Simulation summary

monoclinic HfO2(-111) bearing 2.3 terminal OH and 2.3 bridging OH per nm² (hydroxylated), reaction O-H* + SiH3Cl → O-SiH3* + HCl (first ligand exchange), 1.31 nm² supercell by HSE06-D3(BJ)//r2SCAN+rVV10 (remark: not checked against measurements; other bonds change too) => E(separated products) − E(separated reactants) -0.17 eV, energy change on going from infinitely separated reactants to surface-bound products, before any desorb -0.81 eV, ΔE_des (gaseous product) 0.64 eV
a-La2O3, reaction La-O + NH3 → La-NH2 + H-O of one molecule with one La-O bond, at one 3.6 Å bond picked for a low transition state and for a low product, with the attacked La bonded to 6 O, and the leaving O to 4 La at angles of 75°, 89°, 133° and 148° to the bond by rev-vdW-DF2 on r2SCAN+rVV10 geometries (remark: the same calculation in r2SCAN+rVV10 missed its lab check on reaction energies; a learned potential made the glass; other bonds change too; the search is unsure in glasses with a metal; the molecule falls apart with no barrier; the attacked bond doesn't fully break; counted from a lower form of the glass) => energy of the product minus that of the free molecule plus the empty glass -0.74 eV
bare Cu2O(111), reaction WF6 → WF5* + F* (dissociative adsorption), 1.24 nm² supercell by rev-vdW-DF2//r2SCAN+rVV10 (remark: not checked against measurements; this state isn't the lowest in HSE06) => reaction energy from the separated reactants to the product, at the best site found -1.40 eV
reaction cyclo[CCHCHCHCHCHCHCH]* → CHCHCHCHCHCCHCH* on Al/Cu-terminated η2-CuAl(001) (axes b < c < a) by r2SCAN+rVV10//rev-vdW-DF2 (remark: not checked against measurements) => reaction energy at infinite separation of the adsorbed species 0.19 eV
the reaction Al(CH3)3Cl* + Rh(PF3)2* → Rh(CH3)(PF3)2* + Al(CH3)2Cl* on Rh(100) by rev-vdW-DF2 (remark: this method puts whole depositions too far uphill; a ligand is bound by another atom than usual; a bond is so stretched that an adsorbate may be little more than its pieces) => reaction energy at infinite separation of the adsorbed species -1.33 eV
cleavage of chlorine from surface-bound AlH(CH3)2Cl, with AlH(CH3)2 and Cl both staying adsorbed, on Ni2Al3(10-11) terminated by aluminum by rev-vdW-DF2 (remark: this method puts whole depositions too far uphill) => reaction energy at infinite separation of the adsorbed species -0.17 eV
the reaction Al(C2H5)F* → AlF* + C2H5* on Al/Ru-terminated RuAl(110) by rev-vdW-DF2 (remark: this method puts whole depositions too far uphill) => reaction energy at infinite separation of the adsorbed species -0.38 eV
conversion of adsorbed CH3CH and adsorbed oxygen into adsorbed CH2CH and adsorbed OH on Ir(100) by RPBE//rev-vdW-DF2 (remark: not checked against measurements) => reaction energy at infinite separation of the adsorbed species -0.32 eV
the reaction N2H4* → 2 NH2* on Ru(10-15) precovered with 8.9 NH per nm², 1.35 nm² cell by rev-vdW-DF2 (remark: not checked against measurements) => reaction energy at infinite separation of the adsorbed species -2.22 eV
reaction Hf(N(CH3)2)(NH2)(Cp)* → Hf(NH2)(Cp)* + N(CH3)2* on Hf/N-terminated HfN(100) by optB88-vdW//rev-vdW-DF2 (remark: this method puts whole depositions too far uphill) => reaction energy at infinite separation of the adsorbed species 0.43 eV
non-crystalline SiCN hydrogenated to 21 at.% H (cell formula Si46N32C26H28), reaction Si-H + HBr → Si-Br + H2 of one molecule with one Si-H bond, lowest-lying among such bonds considered by PBE0-D3(BJ) on r2SCAN+rVV10 geometries (remark: the same calculation in r2SCAN+rVV10 missed its lab check on reaction energies; the glass is a bond-switching model; this glass's gap and easiest reactions may be those of defects) => reaction energy (relative to the gas-phase molecule and pristine glass, by-product in the gas phase, negative if exothermic) -1.25 eV
amorphous Si4O5N2, reaction Si-N + HBr → Si-Br + H-N of one molecule with one Si-N bond, at one 1.73 Å bond picked as typical, with the attacked Si bonded to 2 O and 2 N, and the leaving N to 3 Si at angles of 123° and 125° to the bond by r2SCAN on r2SCAN+rVV10 geometries (remark: the same calculation in r2SCAN+rVV10 missed its lab check on reaction energies; a learned potential made the glass; the attacked bond doesn't fully break) => energy of the product minus that of the free molecule plus the empty glass 0.96 eV